Calculated properties

Crystal	Space group	Case	Theory	E_vac − EF [eV]
(20-21) NiAs-type ScTe surface	P63/mmc	-	r2SCAN+rVV10	3.2
(11-1) TaVC surface	P2/m	-	r2SCAN+rVV10	4.6
WMoB	Fmmm	(111) surface	GGA-PBEsol	4.3
Y5AlS4	I4/m	(001) surface	r²SCAN	2.9